Calculated properties

We ran HSE06@PBE on a neutral Zn-on-Cd antisite (site 2 of 2) in magnesium cadmium zinc oxide (MgCd2ZnO4) (space group Pm) (supercell of 32 atoms) and found that its calculated largest energy gap near the Fermi level is 2.083 eV and its calculated E_LUMO − E_HOMO is 2.083 eV.
When a neutral As-on-In antisite in InAlPAs (space group R3m) (28-atom cell) is calculated with GLLB-SC, the calculated largest energy gap near the Fermi level is 1.257 eV and the calculated E_LUMO − E_HOMO is 1.257 eV.
When N on the O site (site 1 of 3) in thortveitite-type cadmium pyrovanadate (1 of 21 replaced) is calculated with PBE, the calculated largest energy gap near the Fermi level is 1.567 eV and the calculated E_LUMO − E_HOMO is 0.201 eV.
We ran PBEsol on Ti on the Al site in scandium aluminum gallium arsenide (ScAl2Ga3As6) (space group P31m) (1 of 6 replaced) (remark: doubtful: the moment doesn't fit the electron count, so bands are partly filled on this k-mesh) and found that its calculated largest energy gap near the Fermi level is 0.856 eV and its calculated E_LUMO − E_HOMO is 0.000 eV.
We ran LDA on C on the N site (next to 3 Al and 1 Sc) in scandium aluminum nitride (ScAlN2) (space group R3m) (1 of 14 replaced) and found that its calculated largest energy gap near the Fermi level is 1.686 eV and its calculated E_LUMO − E_HOMO is 0.784 eV.
We ran r2SCAN on a neutral Sb vacancy in Al3AsSb2 (space group Imm2) (30-atom cell) and found that its calculated largest energy gap near the Fermi level is 0.631 eV and its calculated E_LUMO − E_HOMO is 0.000 eV.
When a neutral Ar interstitial in GeSi9 (space group R3m) (40-atom cell) is calculated with MS2 (remark: doubtful: the cell, or its vacuum, may be too small for this result), the calculated largest energy gap near the Fermi level is 0.313 eV and the calculated E_LUMO − E_HOMO is 0.313 eV.
When P on the Se site in hexagonal cadmium(II) selenide (1 of 18 replaced) is calculated with PBE+D4, the calculated largest energy gap near the Fermi level is 0.624 eV and the calculated E_LUMO − E_HOMO is 0.000 eV. In experiments on undoped CdSe (hexagonal, P63mc), the band gap is 1.74 eV.
We ran mBJ on a neutral Sb-on-Al antisite in Al3GaSb4 (space group P-43m) (32-atom cell) and found that its calculated largest energy gap near the Fermi level is 0.578 eV and its calculated E_LUMO − E_HOMO is 0.000 eV.
We ran PBEsol on Br on the Se site in MgCdSSe (space group R3m) (25% Br doping) and found that its calculated largest energy gap near the Fermi level is 1.403 eV and its calculated E_LUMO − E_HOMO is 0.000 eV.
When silver scandium sulfide (AgScS2) (space group R3m) is calculated with r2SCAN, the calculated largest energy gap near the Fermi level is 1.540 eV and the calculated E_LUMO − E_HOMO is 1.540 eV.
When KLaTi2O6 (space group Pmm2) is calculated with PBEsol, the calculated largest energy gap near the Fermi level is 1.834 eV and the calculated E_LUMO − E_HOMO is 1.834 eV.